{"formula": "zinc-blende gallium monophosphide", "case": "Zn_{Ga}-Hᵢ, charge 0, atom: P with 1 H at 1.41 Å and 3 Ga at 2.36 Å, 1.4 Å from the defect", "xc": "r2SCAN", "P Bader charge q (ground state) [e]": -0.07, "Bader charge difference Δq of P (defective minus pristine crystal) [e]": 0.73}
{"formula": "interstitial H near the Ge(001)/Al₂O₃ interface", "case": "3.9 Å into Ge from interface 1, upper Ge(001)/Al₂O₃ interface, 2 Ge bonds at q = +1, 1 Ge bonds at q = -1", "xc": "r2SCAN", "remark": "one site in one model; shallow levels aren't counted", "most stable defect charge state with the Fermi energy at the top of the germanium valence band [e]": 1, "stable charge state at the Ge CBM [e]": -1}
{"formula": "WSi₂ (tungsten silicide)", "sg": "No. 139", "case": "Fᵢ center, lowest-energy site, F referenced to gas-phase F₂", "xc": "RPBE on rescaled r2SCAN geometries", "remark": "not checked against measurements", "energy of solution ΔE_sol (ZPE not included) [eV]": 3.20, "energy of solution corrected for zero-point vibrations using r2SCAN frequencies [eV]": 3.24}
{"formula": "aqueous reaction NH2OH + H16Si10 (SMILES [SiH2]1[SiH]2[SiH2][SiH]3[SiH2][SiH]1[SiH2][SiH]([SiH2]2)[SiH2]3) → H17NOSi10 (SMILES NO[SiH]1[SiH]2[SiH2][SiH]3[SiH2][SiH]([SiH2]2)[SiH2][SiH]1[SiH2]3) + H2", "case": "undissociated solutes at 1 mol L⁻¹ in pure water, no explicit solvent molecules", "xc": "r2SCAN-D4/SMD//B3LYP-D4", "remark": "checked against only a few measurements", "G(products) − G(reactants) at 25 °C [kJ mol⁻¹]": -42.4}
{"formula": "one Se atom on free-standing graphene with a six-atom hole (one ring) whose 6 rim atoms each carry one H", "xc": "transition-state theory on r2SCAN+rVV10", "remark": "not checked against measurements; the atom probably desorbs more easily than it passes; rough, by a factor of ten or more; no tunnelling", "log₁₀(k/s⁻¹) for through-sheet barrier crossing from the landing site at 25 °C": -8.5, "lg A for crossing the sheet from the landing state, 25 °C, A in s⁻¹": 12.3, "log₁₀(k/s⁻¹) for through-sheet barrier crossing from the landing site at 400 °C": 3.1, "lg A for crossing the sheet from the landing state, 400 °C, A in s⁻¹": 12.3}
{"formula": "Si₂N₂O (disilicon dinitride oxide)", "sg": "No. 36", "case": "V_{Si} center, most stable configuration of each charge state", "xc": "r2SCAN", "remark": "not checked against measurements", "defect relaxation volume for q = 0 [Å^3]": -10.8, "slope of the defect formation energy versus biaxial strain in the (001) plane (tensile positive) for charge state 0 [meV/%]": 336, "strain derivative of the defect formation energy under uniaxial tension along [100], charge state 0 [meV/%]": 6}
{"formula": "wurtzite gallium mononitride", "sg": "No. 186", "case": "Li_{Ga}-Si_{Ga}, charge 0, Cs symmetry, local vibrational mode: the 7th highest of 11, in a phonon gap", "xc": "r2SCAN", "fraction of the mode's kinetic energy localized on the defect's Si atom": 0.40, "highest single-atom kinetic energy fraction of the mode among 3 N neighbors at 1.79 Å from the defect Si atom": 0.12, "mode kinetic energy fraction on N at 1.79 Å from the defect Si atom (2nd highest value among 3 such neighbors)": 0.06, "fractional contribution to the mode's kinetic energy from the 3rd largest contributor of 3 nitrogen atoms 1.79 Å from the defect's silicon": 0.05, "modal KE fraction (N neighbour, 2.29 Å from defect Li)": 0.05, "modal KE fraction (N neighbour, 1.73 Å from defect Si)": 0.03}
{"formula": "F on an interstitial site of the Si-terminated NiSi₂(111) / N-terminated TiN(111) coincidence interface", "case": "most stable interstitial site that displaces no host atom, one solute atom per 0.88 nm², matched at 7:12 surface cells, rotated by 10.9°, TiN strained by -2.8% and -2.8%", "xc": "r2SCAN", "remark": "not checked against measurements; an idealized interface, with no sites tried inside the TiN", "energy change on segregation from an interstitial site in bulk NiSi₂ (negative if energetically favourable) [eV]": -2.11}
{"formula": "TaB₂ (tantalum diboride)", "sg": "No. 191", "case": "Zn_{Ta} center", "xc": "optB86b-vdW on r2SCAN geometries", "remark": "not checked against measurements", "heat of solution of zinc (references: bulk Zn and bulk Ta) [eV]": 2.71}
{"formula": "aqueous cleavage of the Sn-O bond of Sn(CH3)(OH)2-OSn(OH)2CH3 (a cluster model of a tin-oxo resist) by acetic acid", "case": "3 additional explicit water molecules, 1 M etchant, pathway in which the metal first binds the incoming group", "xc": "PBE0-D3(BJ)/SMD//B3LYP-D4", "remark": "this method missed its lab check; rough, as its top isn't a saddle; the metal has fewer neighbors than in many solids, so may react far more easily than its film; the metal may hold too few waters; ωB97M-V's barriers on metals are below measured ones; forms with a further bridge, which can be much lower, were left out", "Gibbs free energy barrier at 25 °C (largest rise from the reactants or any preceding minimum) [kJ mol⁻¹]": 29.4, "log10 of the reaction rate per bond in 1/s from the Eyring equation at 25 °C with 1 M etchant": 7.6}
{"formula": "non-crystalline HfO₂ with 6.7 F atoms per square nanometre", "case": "ligand transfer F* + B(CH3)3 → CH3* + BF(CH3)2, which hands CH3 to a top Hf atom (originally bonded to 5 F and 1 O), lateral cell area of 1.19 nm²", "xc": "transition-state theory on rev-vdW-DF2//r2SCAN+rVV10", "remark": "r2SCAN+rVV10 missed its lab check on barriers; a lower path may exist; one patch of a glass that a learned potential made; the products lie above the transition state; the surface is metastable, as it has a lower form", "log10 of the reaction rate per free site (s⁻¹) from the gas at 1 Torr and 150 °C": -6.7, "log10 of the reaction rate per free site (s⁻¹) from the gas at 1 Torr and 250 °C": -5.4, "log10 of the reaction rate per free site (s⁻¹) from the gas at 1 Torr and 350 °C": -4.6, "log10 of the surface reaction rate constant in s⁻¹ at 150 °C, from the adsorbed state": 2.3, "log10 of the surface reaction rate constant in s⁻¹ at 250 °C, from the adsorbed state": 4.4, "log10 of the surface reaction rate constant in s⁻¹ at 350 °C, from the adsorbed state": 5.8}
{"formula": "reaction H₂O* + Cl* → HCl* + OH* on Ir(111) precovered with 7.8 Cl per nm²", "case": "simulation cell of 1.03 nm² in the surface plane", "xc": "RPBE//rev-vdW-DF2", "remark": "the layer rearranges into a higher form than its reference, and a lower one may exist; the barrier may be too high, as the path starts above the reactants' lowest state; the search may have missed a lower arrangement of the layer", "E_act vs. separately adsorbed reactants [eV]": 0.92, "reverse reaction barrier with respect to separately adsorbed products [eV]": 0.29}